Calculated properties

Within HSE06+D3(BJ), monoclinic In3GaTe2S2 (Pm, #6) (remark: doubtful: it includes the strain energy of another functional's geometry) is found to have an energy of mixing from Ga2TeS and In2TeS in the R3m structure of 32.89 meV/atom.